Calculated properties

[r²SCAN] Zn3Pt2Ge2 (space group P63/mmc), Zn-site In (9-fold site), sublattice concentration 1/18: unit-cell parameter a = 4.231 Å, cell length c = 15.13 Å, ⟨d_NN⟩ (dopant site, 9-fold coordination) = 2.803 Å, per-atom volume change ΔV/V_0 = 1.339 %
[SOGGA] Cu2AuPt9 (space group P4/mmm): electronic DOS in a window of about ±0.4 eV centered on the Fermi energy = 0.937 states/eV per atom